Q: What does PBE+U give for Gd2Li2SiGe in Pmmn?
A: The formation energy is -0.56 eV/atom.

Task: estimate the r²SCAN result for WNb3O8 in Cmmm.
Answer: formation energy -2.60 eV/atom

Q: What does TPSS give for Ti2SrPbO6 in Amm2 (remark: doubtful: it includes the strain energy of another functional's geometry)?
A: The formation energy is -2.77 eV/atom.

Task: estimate the PBE+D3(BJ) result for Cd6S5Se in P3m1.
Answer: formation energy -0.65 eV/atom

Q: What does r²SCAN give for GaOsBa2O6 in Fm-3m (remark: not the ground state)?
A: The formation energy is -2.25 eV/atom.

Q: What does GGA-PBEsol give for Cu8Ni3Co in Pm-3m?
A: The formation energy is 0.56 eV/atom.

Task: estimate the GGA-PBE result for Cd2PbS2Se in P3m1.
Answer: formation energy -0.52 eV/atom

Q: What does PET-OMat-S (machine-learned potential) give for InGaAg2Te4 in I-4?
A: The formation energy is -0.29 eV/atom.